trigonal barium cerium tin oxide Ba₃CeSn₂O₉ (P3̄m1) by r2SCAN shifted to the HSE06 gap → direct absorption edge (α = 1 μm⁻¹) 4.25 eV, theoretical energy difference ΔE (absorption onset minus band gap) 0.25 eV, direct absorption edge (α = 10 μm⁻¹) 4.34 eV, direct absorption coefficient at 589 nm 0.00 per μm, ideal solar cell efficiency for a 0.5 μm thick absorber with direct absorption only 0.0 %
hexagonal calcium lanthanum palladium germanide CaLaPd₄Ge₂ (P6̄m2) by DFT (r2SCAN) → unscreened intraband plasma energy 5.50 eV, smallest principal value of unscreened ħω_p 2.35 eV, lowest plasmon energy ħω_pl 11.99 eV, quasi-static Q_LSPR (−ε_1/ε_2) at 633 nm 0.39, percentage of solar radiation absorbed by an opaque slab 40 %, visible light transmittance of a 10 nm film 50 %